a-TiO₂ with an OH site density of 4.1 sites/nm², reaction O-[C4H12NSi]* + Ru(EtCp)2 → O-Ru(EtCp)* + [C4H12NSi]EtCp* (Ru(EtCp)2 = bis(ethylcyclopentadienyl)ruthenium) at a full inhibitor layer of bis(dimethylamino)dimethylsilane (bound by SiMe2(NMe2)2 + H* → SiC4H12N* + C2H7N; 2.0 per nm²), less one molecule per cell,, 1.46 nm² of surface per supercell by rev-vdW-DF2//r2SCAN+rVV10 (remark: not checked against measurements; one patch of a glass that a learned potential made) -> reaction energy (from the separated reactants to the adsorbed products) 1.97 eV
AlN, substitutional Cl on the N site (Cl_N), charge +1, spin 1/2, about Cs symmetry, nucleus: Al with 4 N at 1.86 to 1.90 Å, 4.91 Å from the atom with the most spin, mean of 2 alike by HSE (remark: the isotropic part lacks core polarization) -> isotropic ²⁷Al hyperfine coupling a 35.4 MHz, axial ²⁷Al hyperfine coupling b (A∥ = a + 2b) 1.58 MHz
wurtzite AlN with Lu on 33.3% of the cation sites, (0001) film at +2% biaxial strain, one quasi-random Al32Lu16N48 cell by r2SCAN+rVV10 (remark: not checked against measurements) -> lattice constant a 3.378 Å, lattice constant c 4.993 Å
an isolated pair of neutral Rb atoms, lowest electronic state found by scalar-relativistic r2SCAN -> highest occupied orbital energy (0.7 Å apart) -3.58 eV, highest occupied orbital energy (0.8 Å apart) -2.96 eV, highest occupied orbital energy (0.9 Å apart) -2.41 eV, highest occupied orbital energy (1 Å apart) -3.04 eV, highest occupied orbital energy (1.1 Å apart) -2.41 eV, highest occupied orbital energy (1.2 Å apart) -2.69 eV
dipolar dissociation (DD) channel e⁻ + MoHF₃ → H⁻ + [MoF₃]⁺ + e⁻ (gas phase) by B2GP-PLYP-D3(BJ)//ωB97X-D3(BJ) (remark: not checked against measurements) -> thermochemical threshold energy at 0 K 11.37 eV
GaAs [#216], gallium vacancy in the arsenic core of the 90° Shockley partial, Burgers vector 1/6⟨112⟩, line along ⟨110⟩, glide plane (111), core structure: glide set, with the double-period reconstruction, one defect per 16.0 Å of line by HSE06 on r2SCAN geometries (remark: not checked against measurements; includes the potential of a charged line, which depends on the cell) -> transition level above the bulk valence band (-1/-3, at the core) 0.63 eV
gas-phase dissociative electron attachment e⁻ + Rh(allyl)(CO) → Rh(allyl)⁻ + CO by ωB97M-V//ωB97X-D3(BJ) (remark: not checked against measurements) -> thermochemical threshold energy at 0 K 1.71 eV
gas-phase reaction CoCl2 + H2 → CoHCl + HCl by transition-state theory on ωB97M(2)//PBE0-D3(BJ) (remark: not checked against measurements; the saddle lies below the separated products; oxidative addition wasn't searched) -> log10 of the rate per molecule in s⁻¹ under 100 Pa of the co-reactant (200 °C) -9.5, log10 of the rate per molecule in s⁻¹ under 100 Pa of the co-reactant (300 °C) -6.9, log10 of the rate per molecule in s⁻¹ under 100 Pa of the co-reactant (400 °C) -5.0
bixbyite In₂O₃ [#206], substitutional Al on the In site (Al_In), charge +1, spin 1/2, on the In site with 6 O at a mean 2.19 Å, about C2 symmetry, nucleus: In with 5 O at 2.11 to 2.19 Å, 2.53 Å from the atom with the most spin, mean of 2 alike by HSE (remark: the isotropic part lacks core polarization) -> isotropic ¹¹⁵In hyperfine coupling a -130 MHz, axial ¹¹⁵In hyperfine coupling b (A∥ = a + 2b) 2.67 MHz
clean MgO(100) slab, reaction Mg* + NbF5(g) → [1 Nb in Mg's place, with 3 F adsorbed]* + MgF2(g) at a top Mg atom (originally bonded to 5 O), periodic surface cell, 1.41 nm² in area by HSE06-D3(BJ)//r2SCAN+rVV10 (remark: not checked against measurements) -> reaction energy of the conversion 0.09 eV
Lu-doped rocksalt GaN with 8.33% of the cation sites substituted, fully relaxed, single Ga₄₄Lu₄N₄₈ SQS by r2SCAN+rVV10 -> volume per cation site 19.39 Å³
reaction GeCl₂(OH)(g) → GeCl₂(g) + OH(g) by CCSD(T)//ωB97X-D3(BJ) (remark: not checked against measurements) -> bond dissociation energy at 0 K 2.22 eV